Calculated properties

Mn₃Al [Fm3̄m] / SevenNet-0 (machine-learned potential) (remark: not the ground state) / lowest ω_opt(Γ) (< 0 if imaginary) 86.50 cm-1